Calculated properties

At the SevenNet-0 (machine-learned potential) level, Ni$_2$HfGe$_2$ (nickel hafnium germanide) [P4/nmm] shows a lowest ω$_{opt}$(Γ) (< 0 if imaginary) of 36.41 cm-1.